Task: estimate the PET-OMAD-S (machine-learned potential) result for B1 Cu1 S2 (I$\bar{4}$2d) (+0.75% biaxial strain in the (100) plane).
Answer: elastic strain energy 0.834 meV/atom and mean in-plane stress σ$_∥$ (positive = tensile) 1.291 GPa